Simulation summary

According to vdW-DF3-opt2, Al2Cu3Ir in Cmmm has a density of states within about 0.2 eV of the Fermi level of 0.444 states/eV per atom.

At the HSEsol level, C54-TiSi2 (uniaxially strained by +1.2% along [100]) shows a density of states within about 0.2 eV of the Fermi level of 0.273 states/eV per atom, an energy relative to the unstrained cell of 1.891 meV/atom and a uniaxial stress, positive in tension of 3.792 GPa.

At the DFT-LDA level, GaZn2PtSr in Imm2 shows a density of states within about 0.2 eV of the Fermi level of 0.429 states/eV per atom.

According to vdW-DF-cx, MgIr3 in Cmmm (lattice fixed to that of Ir3Zn) has a density of states within about 0.2 eV of the Fermi level of 0.740 states/eV per atom and a mean Fermi velocity of 5.209 10⁵ m/s.